Simulation summary

bare NiAl(110), O atom (bonded to 2 Al and Ni of the surface) of reacted CO2 (split into O (on Al and Ni) and CO (on Ni)), coverage 1.08 per nm²
functional: PBEsol ΔSCF on r2SCAN+rVV10 geometries
remark: not checked against measurements; other products may be lower
BE(O 1s) + Φ(adsorbate-free surface) − BE(O 1s, O bonded to C in CO2 gas): -6.65 eV

the Si vacancy on Lu-terminated CrB-type LuSi(010), ideal cut, lowest-energy termination
functional: GGA-PBEsol
remark: not checked against measurements; uses lower magnetic states in which it wasn't relaxed; this ideal face wouldn't be stable in equilibrium
effective formation energy at 300 °C relative to the stoichiometric bulk crystal: 1.80 eV

a free-standing (011) film of 6 cation layers cut from polar orthorhombic (Pca21) ZrO2, polar axis c, with 1 × (F⁻ added on the positive face and O replaced by F on the negative face) per 38 Å² cell
functional: r2SCAN+rVV10
remark: not checked against measurements
diagonal component of the surface stress tensor along the 5.27 Å cell edge (tension positive): -0.13 N/m
surface stress in the in-plane direction orthogonal to the 5.27 Å edge of the surface cell (positive values tensile): 3.50 N/m
absolute shear surface stress along the 5.27 Å lattice vector: 0.07 N/m

amorphous HfO2 with 6.7 OH per nm², Cl atom (no bond to the surface; accepting 4 H bonds from O) of reacted Si2Cl6 (split into Cl5Si2 (on O) and Cl (with no bond to the surface)), coverage 0.84 per nm²
functional: r2SCAN on r2SCAN+rVV10 geometries
remark: one small patch, and a learned potential made the glass; other products may be lower
ground-state partial charge on Cl from Bader analysis: -0.76 e
Bader charge on Cl in the core-hole state, including the charge of the hole: 0.03 e
adsorbate's uptake of Bader electrons in response to core ionisation (overstates the charge transfer): 0.18